Simulation summary

Task: estimate the transition-state theory on rev-vdW-DF2//r2SCAN+rVV10 result for a full inhibitor layer of imidazole (bound by imidazole → imidazole*) on amorphous SiO2 with 4.1 OH per nm² (1.45 nm² cell, 4.8 molecules per nm²) (remark: r2SCAN+rVV10 missed its lab check on layers' densities and losses; one patch of a glass that a learned potential made; the slab has a lower form; this layer may not form).
Answer: log10 of the rate constant of molecular desorption in s⁻¹ (150 °C) 9.2, log10 of the rate constant of molecular desorption in s⁻¹ (250 °C) 10.7, log10 of the rate constant of molecular desorption in s⁻¹ (350 °C) 11.7 and log10 of the rate constant of molecular desorption in s⁻¹ (450 °C) 12.4

Q: What does LAK on r2SCAN geometries give for a Ga atom (bonded to 4 O; 2.98 Å from the defect) at an O vacancy holding one H (charge -1; as H on metal; the missing O was bonded to 1 In, 1 Ga and 1 Zn; nearest metals Zn at 2.0 Å, In at 2.1 Å, Ga at 2.2 Å, Ga at 2.6 Å and Ga at 2.9 Å) in am-InGaZnO$_4$ (remark: such values missed their lab check; a learned potential made the glass; it may ionize in a larger cell; metals trap two of the electrons, and in HSE06 such forms are almost never as stable as charge +1)?
A: The quadrupole coupling C_Q of ⁷¹Ga is 12.5 MHz.

Task: estimate the r2SCAN+rVV10 result for the reaction GeH2(g) → GeH2* (addition to dangling bonds; the Ge atom bridges the two sites) at the two atoms of one dimer (bare Si and bare Si) on clean silicon (001) surface with a 2×1 reconstruction (surface supercell of 2.36 nm²).
Answer: length of the new Ge-Si bond in the product (shorter of two) 2.38 Å and length of the new Ge-Si bond in the product (longer of two) 2.38 Å